DFT results

crystal & space group & system & method & result & measured \\
\hline
Ga$_3$Al$_2$InN$_3$P$_3$ & #157 & -1.5% biaxial strain parallel to (11$\bar{2}$0) & DFT-PBE & lattice constant a 6.123 Å; lattice constant c 5.831 Å; density 4.443 g/cm³; mean distance to the nearest neighbour 2.081 Å; shortest distance from N to its first shell of neighbours 1.974 Å; longest distance from N to its first shell of neighbours 2.011 Å & - \\
CsCl-type RhAl & - & external pressure of 10 GPa & DFT-r2SCAN & density of states within about 0.2 eV of the Fermi level 0.229 states/eV per atom; mean Fermi velocity 6.388 10⁵ m/s & - \\
MnFeO$_3$ & #161 & external pressure of 6 GPa & DFT-PBEsol & lattice constant a 4.673 Å; lattice constant c 13.43 Å; density 6.228 g/cm³; mean distance to the nearest neighbour 1.867 Å; shortest distance from O to its first shell of neighbours 1.863 Å; longest distance from O to its first shell of neighbours 1.951 Å & MnFeO3 (bixbyite, Ia-3) at ambient pressure: density = 4.945 g/cm³ \\
TiNbN$_2$ & #123 & - & DFT-r2SCAN & volume 10.2 Å³ per atom & - \\